Computed values

## KMnP(100) slab (P4/nmm), 5.7 Å thick layer
PBE results
remark: not the ground state
surface energy per unit area: 0.66 J/m2

## BiSb3Se2Te4 (Cm), sheet, 2-layer
PBE+D3(BJ) results
VBM depth below vacuum: 4.77 eV

## Ca6Ge2SO (C2/m)
MACE-MPA-0 (machine-learned potential) results
bulk elastic modulus: 46 GPa

## Ru2Rh(001) slab (C2/c), 4.2 Å thick layer
LDA results
vacuum work function: 5.41 eV

## KBiF6 (Ia-3), neutral K vacancy, 32-atom cell, from the pure elements
PET-OMat-S (machine-learned potential) results
E_form: 7.18 eV

## FeNiB(010) slab (Ima2), 10.0 Å thick layer
LDA results
vacuum work function: 3.88 eV

## RhPb2(101) slab (I4/mcm), 11.0 Å thick layer
PBEsol results
surface energy per unit area: 0.72 J/m2

## MgZnSn2O6 (R3), antimony atom occupying a tin lattice site (site 2 of 2), 1 of 8 replaced
RPBE results
calculated largest eigenvalue gap in the neighborhood of the Fermi level: 1.938 eV
calculated E_gap (HOMO-LUMO): 0.000 eV

## In3Al3N4P2 (P3m1), neutral indium-site vacancy (site 2 of 3), pure-element reservoirs, 36-atom supercell
PET-OMat-S (machine-learned potential) results
E_form: -0.51 eV

## calcium diazenide (CaN2) (I4/mmm), (100) surface, 3.6 Å thick layer
PBEsol results
electronic DOS in a window of about ±0.2 eV centered on the Fermi energy: 0.468 states/eV per atom

## YAuGe(11-20) slab (P63mc), 8.8 Å thick layer
PBEsol results
surface energy per unit area: 1.48 J/m2

## Ga5P4As (Cm), (010) surface, 3.9 Å film
PBE0@PBE results
calculated minimum direct energy gap: 3.381 eV
expt.: GaP0.8As0.2 (alloy, F-43m): smallest direct gap 2.44 eV (polycrystal, 1e+17 carriers per cm³, 300 K, electroreflectance)

## TaNb2C3(001) slab (I4/mmm), 13.5 Å thick layer
PBEsol results
remark: doubtful: it includes the strain energy of another functional's geometry
surface energy per unit area: 1.75 J/m2

## CsKF2(110) slab (P4/mmm), 11.4 Å thick layer
r²SCAN results
surface energy per unit area: 0.10 J/m2

## vanadyl arsenate (VAsO5) (Pmn21), sheet, 1-layer slab
PBE+D3(BJ) results
calculated bandgap: 1.34 eV

## copper indium telluride (CuInTe2) (C2/m), (010) surface, 6.2 Å thick layer
PBE results
surface energy per unit area: 0.32 J/m2

## orthorhombic barium chloride(001) slab (Pnma), 14.0 Å thick layer
HSE06@PBE results
electron affinity χ: 1.17 eV

## RbAgHfTe3 (P21/m), (001) surface, 10.0 Å film
MACE-MPA-0+D3(BJ) (machine-learned potential) results
surface energy per unit area: 0.43 J/m2

## Mn3Sn (P63/mmc), (0001) surface, 6.4 Å film
SevenNet-l3i5 (machine-learned potential) results
surface energy per unit area: 1.15 J/m2

## TiTaC2 (R-3m), niobium atom occupying a tantalum lattice site, 1 of 7 replaced
PBEsol results
electronic DOS in a window of about ±0.4 eV centered on the Fermi energy: 0.292 states/eV per atom

## CaMnBi2(100) slab (P4/nmm), 9.1 Å thick layer
PBE results
remark: not the ground state
vacuum work function: 3.64 eV

## BaSr2P2O8 (R-3m), neutral phosphorus-site vacancy, pure-element reservoirs, 26-atom supercell
PET-OMat-S (machine-learned potential) results
E_form: 12.87 eV

## Se (Pm-3m)
PET-OMat-S (machine-learned potential) results
bulk elastic modulus: 56 GPa
expt.: Se (phase not stated): bulk modulus 9.1 GPa (measurement temperature between 1 and 300 K)

## SnSi2S6 (C2)
PBEsol results
remark: doubtful
hole effective mass (harmonic mean over directions): 2.017 m₀